Computed values

Q: What does r²SCAN give for SmY2O4Cl in P4/mmm?
A: The net magnetic moment is 0.62 μB/atom.

Q: What does WC give for Co2NiCu2 in Immm?
A: The net magnetic moment is 0.71 μB/atom.

Task: estimate the PBEsol result for KLaRu2O6 in Imm2.
Answer: net magnetic moment 0.32 μB/atom

Task: estimate the MS2 result for Sb2RuAlO6 in C2/m.
Answer: net magnetic moment 0.10 μB/atom

Task: estimate the PBE result for MnZnPI in P3m1 (remark: not the ground state).
Answer: net magnetic moment 1.22 μB/atom

Task: estimate the r²SCAN result for AgVS2O8 in C2/m.
Answer: net magnetic moment 0.17 μB/atom

Task: estimate the r²SCAN result for MgAg2V2F14 in C2/m.
Answer: net magnetic moment 0.00 μB/atom

Q: What does r²SCAN give for KCrH3 in Pm-3m?
A: The net magnetic moment is 0.80 μB/atom.

Task: estimate the PBE result for Mg2CuO3 in Immm (+1.6% uniaxial strain along [010]).
Answer: net magnetic moment 0.17 μB/atom

Q: What does PBE+rVV10L+U give for AgCuCr2O4 in C2/m (+6.75% shear strain between [100] and [010])?
A: The net magnetic moment is 0.75 μB/atom.

Q: What does PBEsol+U give for cubic rubidium trifluoromanganate (+2.4% biaxial strain in the (001) plane)?
A: The net magnetic moment is 0.00 μB/atom.

Task: estimate the r²SCAN result for Ba2RuSnO6 in Fm-3m.
Answer: net magnetic moment 0.21 μB/atom

Task: estimate the r²SCAN result for ScFeGe in P-62m (spins ferromagnetic).
Answer: net magnetic moment 0.89 μB/atom

Task: estimate the revTPSS result for Co3Ni4Sn4 in P3m1.
Answer: net magnetic moment 0.03 μB/atom

Q: What does PBEsol give for iron palladium in R-3m?
A: The net magnetic moment is 1.63 μB/atom.
As measured, FePd (disordered fcc, Fm-3m) has a saturation moment per atom of 1.5 μB (298 K, atomically disordered).

Task: estimate the LDA result for Fe6ZnSn in P2/m.
Answer: net magnetic moment 1.81 μB/atom

Task: estimate the PBEsol result for NbFeZn2 in P4/mmm.
Answer: net magnetic moment 0.60 μB/atom

Q: What does AM05 give for Mn3InC in Pm-3m (spins alternating (111) planes)?
A: The net magnetic moment is 0.00 μB/atom.

Task: estimate the PBE result for Nb3Mn2CoSi3 in Amm2.
Answer: net magnetic moment 0.25 μB/atom

Task: estimate the PBE+U result for VCr2O3F3 in Pmn2_1.
Answer: net magnetic moment 0.89 μB/atom

Q: What does PBE+U give for NaSrNi2F7 in Imma?
A: The net magnetic moment is 0.00 μB/atom.

Task: estimate the PBEsol result for Mn6RuPtN2 in P4/mmm (remark: doubtful).
Answer: net magnetic moment 1.03 μB/atom

Task: estimate the PBE+U result for Ba4NiNbO8 in Cmmm.
Answer: net magnetic moment 0.07 μB/atom

Q: What does PBEsol give for FeCo2Ni4Zn in Pmm2?
A: The net magnetic moment is 0.96 μB/atom.